DFT results

Compound	Symmetry	System	Theory	Remark	Result
rhombohedral Ni3C	-	O dopant on a C site, 1 in 8	r²SCAN	-	lattice constant a 4.564 Å; lattice constant c 12.82 Å; mean distance from the doped site to its 6 nearest neighbours 1.925 Å; change in volume per atom 0.610 %
NiY8	P-62m	-	r²SCAN	-	lattice constant a 9.180 Å; lattice constant c 3.681 Å
InCu3BaS4	Ama2	Ga dopant on an In site, 1 in 4	r²SCAN	-	lattice constant a 10.52 Å; lattice constant b 10.73 Å; lattice constant c 6.636 Å; mean distance from the doped site to its 4 nearest neighbours 2.315 Å; change in volume per atom -1.272 %
HfTi3Al2	P-3m1	Zr substituting for Ti (14-fold site), 11.1% Zr	r²SCAN	-	lattice constant a 4.626 Å; lattice constant c 5.709 Å; mean distance from the doped site to its 14 nearest neighbours 3.009 Å; change in volume per atom 2.068 %
pyrochlore-type In2Si2O7	-	Pt dopant on a Si site, 1 in 8	r²SCAN	-	lattice constant a 9.526 Å; mean distance from the doped site to its 6 nearest neighbours 1.989 Å; change in volume per atom 2.648 %
RuLaBa2O6	R-3	Ca dopant on a Ba site, 1 in 6	r²SCAN	not the ground state	lattice constant a 6.059 Å; lattice constant c 14.53 Å; change in volume per atom -1.869 %
AlGa4Ir	I4/mcm	Ag dopant on an Ir site, 25% Ag	r²SCAN	doubtful: the k-mesh, or the interpolation on it, may be too coarse	lattice constant a 6.405 Å; lattice constant c 9.847 Å
Al3ZnPd4La2	C222	-	r²SCAN	-	lattice constant a 6.048 Å; lattice constant b 6.503 Å; lattice constant c 10.01 Å